Computed values

[PBE0@PBE] Na6SnWO8 [No. 3], biaxial ε∥ = +2.4%, (001) plane: computed smallest direct gap = 5.021 eV
[PBE0] ordered AlP0.25Sb0.75 [No. 25]: computed smallest direct gap = 1.990 eV
[HSE06@PBE] Cd2SeTe [P3m1]: computed smallest direct gap = 0.815 eV
[rVV10] SrCdPF [No. 129]: computed smallest direct gap = 1.108 eV